Calculated properties

BiSbSe3 (space group No. 160), 2D sheet, 1L by HSEsol (remark: doubtful) -> valence band maximum below the vacuum level 6.07 eV